Calculated properties

[r2SCAN+SOC] LaRuGe3 (I4mm): density of states within about 0.2 eV of the Fermi energy = 0.378 states/eV per atom
[DFT-LDA] RhGe (Pnma, no. 62): density of states within about 0.2 eV of the Fermi energy = 0.482 states/eV per atom
[vdW-DF2] FeCo2Ni2(11-20) surface (R3m, no. 160), 7.4 Å slab: density of states within about 0.2 eV of the Fermi energy = 1.291 states/eV per atom, degree of spin polarisation around E_F = -73.08 %, highest spin magnetic moment among all atomic sites = 2.884 μ_B
[r2SCAN+rVV10] TaMo2S3Se3 (Cm, no. 8): density of states within about 0.2 eV of the Fermi energy = 0.321 states/eV per atom
[DFT (PBEsol)] RaN2 (C2/c), (010) surface, 6.7 Å film: density of states within about 0.2 eV of the Fermi energy = 0.641 states/eV per atom
[GAM] Sc5Cu4Al, (101) thin film, approx. thickness: 13 Å, orientation: {510} (parent cubic basis), substitution: Pd for outermost Cu: density of states within about 0.2 eV of the Fermi energy = 0.931 states/eV per atom, degree of spin polarisation around E_F = 4.16 %, highest spin magnetic moment among all atomic sites = 0.185 μ_B
[mBEEF] BaRhPdSb2, (100) thin film, thickness: approx. 9 Å, indexing: ordered cell, substitution: Co for outermost Rh: density of states within about 0.2 eV of the Fermi energy = 0.516 states/eV per atom, degree of spin polarisation around E_F = -1.86 %, highest spin magnetic moment among all atomic sites = 1.538 μ_B
[DFT-LDA] Sc6CN2(100) surface (C2/m, no. 12), 6.9 Å slab: density of states within about 0.2 eV of the Fermi energy = 0.910 states/eV per atom
[rev-vdW-DF2] Zr2AlSi2 (Immm): density of states within about 0.2 eV of the Fermi energy = 0.441 states/eV per atom
[hybrid DFT (HSE06)] Sc2RuSn, (110) thin film, thickness: approx. 9 Å, indexing: ordered cell, substitution: Rh for outermost Ru: density of states within about 0.2 eV of the Fermi energy = 0.521 states/eV per atom
[r2SCAN+SOC] La3NTeSe(010) surface (P21/m, no. 11), 4.2 Å slab: density of states within about 0.2 eV of the Fermi energy = 0.799 states/eV per atom
[BEEF-vdW] Ti2IrRh(001) surface (Cmcm, no. 63), 4.3 Å slab: density of states within about 0.2 eV of the Fermi energy = 1.040 states/eV per atom
[DFT (r2SCAN)] Hf2Au3 (P4/nmm), (100) surface, 8.8 Å film: density of states within about 0.2 eV of the Fermi energy = 0.501 states/eV per atom
[DFT (r2SCAN)] MgAu6Zn5(001) surface (Immm, no. 71), 19.7 Å slab: density of states within about 0.2 eV of the Fermi energy = 0.260 states/eV per atom
[hybrid DFT (HSE06)] PdAgZn2 (P4/mmm): density of states within about 0.2 eV of the Fermi energy = 0.289 states/eV per atom, ⟨v_F⟩ = 10.27 10⁵ m/s
[DFT (r2SCAN)] Ir3Zn(100) surface (Imm2, no. 44), 6.8 Å slab: density of states within about 0.2 eV of the Fermi energy = 1.058 states/eV per atom
[HISS] YGaGe(11-20) surface (P3m1, no. 156), 8.2 Å slab: density of states within about 0.2 eV of the Fermi energy = 0.339 states/eV per atom
[DFT (PBEsol)] WNi2, (110) thin film, approx. thickness: 11 Å, orientation: {111} (parent cubic basis), substitution: Fe for outermost Ni: density of states within about 0.2 eV of the Fermi energy = 0.888 states/eV per atom, degree of spin polarisation around E_F = -13.48 %, highest spin magnetic moment among all atomic sites = 1.817 μ_B
[r2SCAN+D3(BJ)-ATM+SOC] MgLaPdSi2 (I-4m2, no. 119): density of states within about 0.2 eV of the Fermi energy = 0.247 states/eV per atom
[DFT (PBEsol)] HgSnBi2, (11-20) thin film, film thickness ~9 Å, {110}-oriented with respect to the parent cubic axes (remark: doubtful): density of states within about 0.2 eV of the Fermi energy = 0.620 states/eV per atom
[DFT-LDA] Ta2Nb5, (0001) thin film, film thickness ~13 Å, {111}-oriented with respect to the parent cubic axes: density of states within about 0.2 eV of the Fermi energy = 1.199 states/eV per atom
[BEEF-vdW] RuZn2Si, (10-10) thin film, thickness: approx. 10 Å, indexing: ordered cell, substitution: Co for outermost Ru (remark: doubtful): density of states within about 0.2 eV of the Fermi energy = 0.420 states/eV per atom
[MS1] Ba4Sr2Ca3 (C2/m, no. 12): density of states within about 0.2 eV of the Fermi energy = 1.518 states/eV per atom
[DFT (PBEsol)] SrMgPt2Si2(11-20) surface (P-3m1, no. 164), 8.5 Å slab (remark: doubtful): density of states within about 0.2 eV of the Fermi energy = 0.269 states/eV per atom
[DFT (r2SCAN)] CoCu3Al4(110) surface (P4/mmm, no. 123), 10.3 Å slab: density of states within about 0.2 eV of the Fermi energy = 0.248 states/eV per atom, degree of spin polarisation around E_F = 5.03 %, highest spin magnetic moment among all atomic sites = 1.222 μ_B
[optPBE-vdW] TiMnFePt (F-43m), (110) surface, 4.2 Å film (remark: doubtful): density of states within about 0.2 eV of the Fermi energy = 1.103 states/eV per atom, degree of spin polarisation around E_F = 17.60 %, highest spin magnetic moment among all atomic sites = 3.249 μ_B
[DFT (r2SCAN)] Pt7Sn3(100) surface (C2/m, no. 12), 15.2 Å slab: density of states within about 0.2 eV of the Fermi energy = 0.320 states/eV per atom
[DFT (PBEsol)] Hf2Si (P-62m, no. 189): density of states within about 0.2 eV of the Fermi energy = 0.442 states/eV per atom
[DFT (r2SCAN)] MnCo3(100) surface (I4/mmm, no. 139), 3.5 Å slab: density of states within about 0.2 eV of the Fermi energy = 0.547 states/eV per atom, degree of spin polarisation around E_F = -69.00 %, highest spin magnetic moment among all atomic sites = 3.998 μ_B
[DFT (PBEsol)] MnPtCu2 (I4/mmm), (100) surface, 7.4 Å film: density of states within about 0.2 eV of the Fermi energy = 0.512 states/eV per atom, degree of spin polarisation around E_F = -35.41 %, highest spin magnetic moment among all atomic sites = 4.067 μ_B
[DFT (PBEsol)] LaYBi2(11-20) surface (R-3m, no. 166), 6.8 Å slab: density of states within about 0.2 eV of the Fermi energy = 0.545 states/eV per atom
[hybrid DFT (HSE06)] CoCu2Al3 (P3m1): density of states within about 0.2 eV of the Fermi energy = 0.253 states/eV per atom, degree of spin polarisation around E_F = -0.05 %, highest spin magnetic moment among all atomic sites = 1.720 μ_B